First-principles data

Calculations on the gas-phase reaction LaMe3 + NH3 → LaMe2(NH2) + CH4 with transition-state theory on PBE0-D3(BJ) (remark: not checked against measurements; the reactants first form a complex; the barrier from the reactants' complex may be much higher; at the collision or kT/h limit) yield a log10 k_eff (s⁻¹) per molecule at 100 Pa co-reactant pressure and 200 °C of 7.0.
Calculations on the elementary step SiBr2I* → SiBrI* + Br* over the silicon-terminated (021) facet of C49-phase TiSi2 (axis convention a < c < b) with harmonic transition-state theory on rev-vdW-DF2 (remark: this method missed its lab check on barriers; the surface itself rearranges; a bond is so stretched that an adsorbate may be little more than its pieces; the barrier may be far too high, as the path may not begin at the reactant's lowest pose) yield a log10 of the forward rate constant in s⁻¹ at 200 °C of 5.6, a log10 of the forward rate constant in s⁻¹ at 300 °C of 6.9 and a log10 of the forward rate constant in s⁻¹ at 400 °C of 7.8.
With LAK + Landauer transport, we obtain for the (101) symmetric tilt grain boundary about the [010] axis in θ-CuAl2, with Ag replacing Al (areal solute density 4.34 atoms/nm²) (remark: the same calculation in r2SCAN missed its lab check on pure metals' clean boundaries; a lower structure of the clean boundary exists; may not be converged) a ΔγGB (specific resistance change from the clean GB) of 0.031 fΩ m², a resistance-area product of 0.708 fΩ m², a mean reflection coefficient for electrons of 40.4 % and an areal Landauer conductance of 0.5705 ×10¹⁵ S/m².
Calculations on a Si atom occupying a Hf lattice site (SiHf) in monoclinic HfO2 (P21/c) (charge -1, spin 1/2, about C1 symmetry, nucleus: O with 3 Hf at 2.05 to 2.15 Å, 2.74 Å from the atom with the most spin) with r2SCAN on HSE06 geometries (remark: in a test radical the isotropic part was over 25% off the all-electron value) yield a ¹⁷O A_iso of -32.2 MHz and a ¹⁷O anisotropic HFCC A_aniso (A∥ = A_iso + 2A_aniso) of -2.95 MHz.
With r2SCAN+rVV10 on rescaled PBEsol geometries, we obtain for the (335) surface of CoSi2 (fluorite structure, unreconstructed, terrace ending in a whole Si-Co-Si layer, vicinal to (111), third lowest-energy edge termination in PBEsol at midway chemical potentials, whose least coordinated atom is Co with 4 neighbours, with 1 fewer Si atom per period than the crystal and its terraces would have) (remark: not checked against measurements) a specific surface energy (chemical potentials midway between the pure elements' limits) of 2.43 J/m².
With PBEsol, we obtain for an isolated Ru adatom on Ta(110) with 0.25 ML of Ru substituted into the surface layer (remark: the same calculation in r2SCAN+rVV10 missed its lab check on metal adatoms; the added element's arrangement is assumed) an adsorption energy referenced to the isolated gas-phase atom (negative if bound) of -7.213 eV.
With LAK ΔSCF on r2SCAN geometries, we obtain for an O atom (neighbours Zn at 1.90 Å (which has 4 O), In at 2.07 Å (4 O), In at 2.08 Å (5 O); 2.93 Å from the defect) at interstitial H (charge -1; as H on metal; nearest metals In at 1.8 Å, Ga at 3.0 Å, Ga at 3.0 Å, In at 3.0 Å and Zn at 3.1 Å) in a-InGaZnO4 at a low density of 4.75 g/cm³ (remark: not checked against measurements; a learned potential made the glass; usually not the lowest form at this charge; without the cell's charged background, about 0.2 eV higher per unit of positive charge) a ΔEB(O 1s) with respect to the pristine-film O average of -0.62 eV.
With rev-vdW-DF2, we obtain for interstitially dissolved Si in the subsurface region of Al3Sc(111) terminated by Al and Sc (energetically most favourable site 2.15–4.3 Å into the slab, at 1.1 Si atoms per square nanometre) (remark: this method missed its lab check on pure metals; a host atom moved far off its site; metastable, as a structure with a displaced host atom lies over 1 eV lower) an absorption energy (Si taken from solid Si, negative if exothermic) of 2.01 eV and an energy relative to the adsorbed state Si* of 2.25 eV.
Calculations on an H atom (of a hydroxyl; nearest O at 0.976 and 1.77 Å; its O has Zn at 2.09 Å (which has 4 O), In at 2.24 Å (6 O), In at 2.26 Å (6 O)) at interstitial H (charge -1; as a hydroxyl; nearest metals Zn at 2.2 Å, Zn at 2.3 Å, In at 2.5 Å, In at 2.6 Å and In at 2.6 Å) in amorphous ternary oxide containing indium and zinc in a mole ratio of 1 to 3 with LAK on r2SCAN geometries (remark: such values missed their lab check, which had only other elements; a learned potential made the glass; it may ionize in a larger cell; metals trap two of the electrons, and in HSE06 such forms are almost never as stable as charge +1; includes a lasting rearrangement of the glass) yield a ²H quadrupole coupling constant C_Q of 0.248 MHz and a η (EFG) of 0.03.
Calculations on the isolated neutral Co–Au diatomic system (zero of energy at infinitely separated atoms, lowest electronic state obtained) with scalar-relativistic Hartree-Fock (remark: not checked against measurements) yield an interaction potential at an internuclear distance of 1.4 Å of 31.30 eV, an interaction potential at an internuclear distance of 1.5 Å of 20.72 eV, an interaction potential at an internuclear distance of 1.6 Å of 13.45 eV, an interaction potential at an internuclear distance of 1.8 Å of 5.082 eV, an interaction potential at an internuclear distance of 2 Å of 1.447 eV and an interaction potential at an internuclear distance of 2.2 Å of -0.067 eV.
Calculations on an isolated pair of neutral He and W atoms (lowest electronic state found) with scalar-relativistic r2SCAN yield an energy of the next electron configuration found above the lowest at 0.35 Å separation of 0.45 eV, an energy of the next electron configuration found above the lowest at 0.4 Å separation of 0.49 eV, an energy of the next electron configuration found above the lowest at 0.45 Å separation of 0.35 eV, an energy of the next electron configuration found above the lowest at 0.5 Å separation of 0.19 eV, an energy of the next electron configuration found above the lowest at 0.6 Å separation of 0.08 eV and an energy of the next electron configuration found above the lowest at 0.7 Å separation of 0.01 eV.
Calculations on a Cr atom occupying a Mo lattice site (CrMo) in 2H-MoSe2 (at the chemical-potential limit giving the lowest formation energy, Δμ(Cr) = -2.11 eV, Δμ(Mo) = -2.27 eV (elemental references)) with r2SCAN+rVV10 with HSE06 band edges (remark: a lower state may be missing; not checked against measurements) yield a defect formation energy ΔHD,q (q = 0, EF = EV) of 0.95 eV and a defect formation energy at mid-gap of 0.95 eV.
With rev-vdW-DF2//r2SCAN+rVV10, we obtain for SiCl4 adsorbed on fluorinated α-Al2O3(1-102), with 8.2 terminal F and 8.2 bridging F per nm² (coverage 0.82 per nm², intact) (remark: not checked against measurements; the surface is metastable, as it has a lower form; at best metastable, as a reacted form is lower in r2SCAN+rVV10) an E_ads (negative for stable adsorption) of -1.13 eV.
With PBE0-D3(BJ), we obtain for gaseous Mg(acac)2(NCMe) (NCMe: acetonitrile, acac: acetylacetonato) a shortest Mg–O bond distance between the central atom and a ligand of 1.976 angstrom, a maximum Mg-O distance between the central atom and its ligands of 2.002 angstrom, an interatomic distance between the central magnesium atom and the nitrogen atom of the ligand of 2.198 angstrom, a central Mg atomic charge from intrinsic atomic orbitals of 1.64 e and a Bader partial charge on the Mg centre of 1.78 e.
With ωB97M-V//ωB97X-D3(BJ), we obtain for the gas-phase dissociative electron attachment e⁻ + SiCl3(NEtMe) → SiCl3⁻ + NEtMe (remark: not checked against measurements) a thermochemical threshold Eth(0 K) of 1.17 eV.
Calculations on Si on In's site at the In core of the 90° Shockley partial in InP (F-43m) (Burgers vector 1/6⟨112⟩, line along ⟨110⟩, glide plane (111), core structure: glide set, with the double-period reconstruction, one defect per 16.7 Å of line) with dielectric-dependent r2SCAN hybrid on r2SCAN geometries (remark: the same calculation in r2SCAN missed its lab check in Si; includes the potential of a charged line, which depends on the cell) yield an Eb to the dislocation (q = +1, Eb > 0 attractive) of 0.71 eV.
With CCSD(T)//ωB97X-D3(BJ), we obtain for dissociative electron ionisation of an isolated InCl2(AsH3) molecule into InCl(AsH3)⁺, atomic chlorine and 2 outgoing electrons (remark: not checked against measurements) a thermochemical threshold Eth(0 K) of 10.40 eV.
Calculations on the gas-phase reaction Sc(Me-amd)Cp2 → ScCp2 + Me-amd (Me-amd: N,N'-dimethylacetamidinate) with a collision-limit estimate on CCSD(T)//PBE0-D3(BJ) with Lindemann falloff (remark: not checked against measurements; the program warned about an electronic state) yield an upper bound on the rate constant as log10(k/s⁻¹), 300 °C, 100 Pa N2 of -23.0.
Calculations on the isolated neutral Ne–Au diatomic system (zero of energy at infinitely separated atoms, lowest electronic state obtained) with scalar-relativistic CCSD(T) (remark: not checked against measurements) yield an interaction potential at an internuclear distance of 2.2 Å of 0.673 eV, an interaction potential at an internuclear distance of 2.4 Å of 0.335 eV, an interaction potential at an internuclear distance of 2.6 Å of 0.161 eV and an interaction potential at an internuclear distance of 2.8 Å of 0.072 eV.
Calculations on an isolated Pt atom on a single MoS2 layer with transition-state theory on r2SCAN+rVV10 (remark: this method missed its lab check on barriers) yield a single-path hopping rate in the most favourable direction at 25 °C of 35 s⁻¹, a single-path hopping rate in the most favourable direction at 100 °C of 5800 s⁻¹, a single-path hopping rate in the most favourable direction at 250 °C of 2e+06 s⁻¹ and a single-path hopping rate in the most favourable direction at 400 °C of 4.9e+07 s⁻¹.
Calculations on Si–O bond cleavage in Si(OSiH3)2(OH)-OSiH3 (a cluster model of SiO2) by HF2⁻ in aqueous solution (associative pathway, 3 additional explicit waters, etchant concentration 1 mol/L) with LC-ωPBE-D3(BJ)/SMD//B3LYP-D4 (remark: this method missed its lab check; the change with temperature is unreliable) yield a log10 of the Eyring rate constant per bond (s⁻¹) at 80 °C and 1 M etchant of 3.0.
With r2SCAN-D4/SMD//B3LYP-D4 with 12 explicit outer waters, we obtain for [Sr(OH)(H2O)7]⁺(aq) = [Sr(OH)2(H2O)6](aq) + H⁺(aq) (remark: the same calculation in ωB97M-V/SMD missed its lab check; the method's mean absolute error on like measurements is 2.6 log units) a pKa (25 °C) of 10.6.
Calculations on a vacancy of Ga next to a vacancy of N in wurtzite GaN (P63mc) (net spin 1 μB at charge +1 and 0 μB at charge 0) with HISS (remark: this method missed its lab check) yield a (0/+1) CTL above the VBM of 1.67 eV and a (0/+1) CTL below the CBM of 2.39 eV.
Calculations on the gas-phase reaction e + GaHCl → GaCl + H⁺ + 2e with PBE0-D3(BJ)//ωB97X-D3(BJ) (remark: not checked against measurements) yield a thermochemical threshold Eth(0 K) of 14.60 eV.
With DD-PBE0 on r2SCAN geometries, we obtain for an extra K atom in FSG dielectric (SiOF) (7% F) (total charge +1, EF halfway between the band edges, sample mean over cells with the metal at each cell's lowest-energy site) (remark: not checked against measurements; the glass is a bond-switching model) a solution energy (atomic K reference) of -3.92 eV.
Calculations on interstitial C at the interfaces of SiO2 with both polar surfaces of 4H-SiC (1.0 Å into the amorphous SiO2 from interface 1, the Si face, (0001), of 4H-SiC against SiO2, bonded to 1 H + 1 O + 1 Si at charge +2, bonded to 1 O + 3 Si at charge -2) with HSE06 (remark: one site in one model; this method missed its lab check) yield an A_iso(C-13) at the site of maximum spin density, q = -1 of 49.9 MHz.
With r2SCAN+SOC + Boltzmann transport with a constant mean free path, we obtain for trigonal molybdenum nickel phosphide MoNiP8 (P-31c) (r2SCAN-relaxed structure) (remark: not checked against measurements) an orbital MR (B ⊥ I, Bλ = 100 T nm, three-axis average) of 5.4 %, an orbital MR (B ⊥ I, Bλ = 1000 T nm, three-axis average) of 140 %, an orbital LMR at B × MFP = 100 T nm (mean of three axes) of 2.8 % and an orbital LMR at B × MFP = 1000 T nm (mean of three axes) of 43 %.
With r2SCAN+rVV10, we obtain for one Co atom on free-standing monolayer 1H-MoSe2 with a vacancy of one Mo and three of its Se neighbours (cut from the upper face) (where it lands from above) (remark: this method missed its lab check) a h above the central plane of the sheet of 0.26 angstrom.
Calculations on Mg on C's site next to interstitial C in C (Fd-3m) (charge -2) with r2SCAN (remark: such values missed their lab check) yield an initial-state C 1s core-level binding energy shift relative to the pristine crystal for an atom 0.4 Å from the defect center of -1.26 eV, an initial-state C 1s core-level binding energy shift relative to the pristine crystal for an atom 1.3 Å from the defect center of -1.82 eV, an initial-state C 1s core-level binding-energy shift relative to the perfect crystal (single atom 1.7 Å from the defect center, lower value of the 2 inequivalent sites at that distance) of -2.87 eV, an initial-state C 1s core-level binding energy shift relative to the pristine crystal, averaged over 2 atoms at 1.7 Å from the defect center (higher value of 2 inequivalent site types at that distance) of -0.72 eV, an initial-state C 1s core-level binding energy shift relative to the pristine crystal for an atom 2.0 Å from the defect center of -6.08 eV and a mean initial-state C 1s binding energy shift of 2 atoms at 2.5 Å from the defect centre, relative to the pristine crystal of -1.17 eV.
Calculations on the reaction SiH2N(CH3)2* → SiHN(CH3)2* + H* on Sc/Si-terminated ScSi(010) (axes c < a < b) with optB88-vdW//rev-vdW-DF2 (remark: the same calculation in rev-vdW-DF2 missed its lab check; the program warned about an electronic state) yield a barrier height from the adsorbed reactant to the transition state of 0.34 eV.
With HSE06 (partly with r2SCAN force constants) + T-matrix and Boltzmann transport, we obtain for a N atom occupying an O lattice site (NO) in bixbyite In2O3 (Ia-3) (defect charge +3, 2S = 2, N in a relaxed off-centre position, n_def = 1×10²⁰ cm⁻³, phonon-carrier scattering not included) (remark: the same calculation in r2SCAN missed its lab check on dopants that give free carriers; the defect's scattering is probably a little low; leaves out scattering by the defect's spin or reorientation; rough, as an atom is too loosely held to be harmonic) a relative reduction in κph (300 K) of 35 % and an added lattice thermal resistivity Δ(1/κL) at 300 K of 43 m K/kW.
With B2GP-PLYP-D3(BJ)//ωB97X-D3(BJ), we obtain for the gas-phase dissociation CuF(OH) → Cu(OH) + F (remark: not checked against measurements; the double hybrid and the other functionals disagree) a BDE(0 K) of 3.21 eV.